DFT results

| Formula | Symmetry | Method | Bulk modulus K [GPa] | measured |
|---|---|---|---|---|
| Ag8 Al4 Ga1 | Amm2 | r2SCAN | 103 | - |
| Ta3Mo2Au | P4/mmm | r2SCAN | 224 | - |
| As3 Ga1 Ir4 La2 | P-4m2 | r2SCAN | 163 | - |
| YAuOTe | Cmme | r2SCAN | 83 | - |
| Pd7GaAs2 | I4/mmm | r2SCAN | 160 | - |
| O1 S2 Sr3 | P-3m1 | r2SCAN | 60 | - |
| Pr2Ga | Pnma | r2SCAN | 47 | - |
| HfV4B2 | Cmmm | r2SCAN | 203 | - |
| Cl3 Mo1 N1 | P-1 | r²SCAN+rVV10 | 14 | - |
| Cs2 O7 Pa2 Sr1 | I4/mmm | r2SCAN | 67 | - |
| C3 N6 Y2 | R-3c | r2SCAN | 80 | - |
| Au1 Ge2 La1 Pd1 | I-4m2 | r2SCAN | 108 | - |
| C1 Co2 Ru1 Sc1 | P4/mmm | r2SCAN | 204 | - |
| Cu5 O8 Zn1 | F-43m | r2SCAN | 187 | - |
| ordered Hf<sub>0.875</sub>Zr<sub>0.125</sub>O<sub>2</sub> | P-1 | r2SCAN | 204 | - |
| S6 Ti1 Zr2 | C2/m | r²SCAN+rVV10 | 38 | - |
| trigonal GdH<sub>3</sub> | - | r2SCAN | 78 | bulk modulus 80 GPa (hcp, pressure derivative fixed at 4, X-ray compression) |
| F6 Hf1 Hg3 O2 | R-3m | r²SCAN+rVV10 | 72 | - |
| Rh2PdZn3 | Cmmm | r2SCAN | 184 | - |
| P1 Se3 Y4 | Cmmm | r2SCAN | 82 | - |
| Cd1 In1 P1 Se1 | R3m | r²SCAN+rVV10 | 62 | - |
| spinel Y<sub>2</sub>CdSe<sub>4</sub> | - | r²SCAN+rVV10 | 60 | - |
| Mn1 Se3 Th1 | Cmcm | r2SCAN | 71 | - |
| Ge2 Rh1 | C2/m | r2SCAN | 140 | - |